formula & symmetry & system & functional & calculated smallest direct gap [eV] \\
\hline
trigonal BrCdI & P3m1, No. 156 & two-dimensional structure, thickness 1 layer & HSE06@PBE & 3.445 \\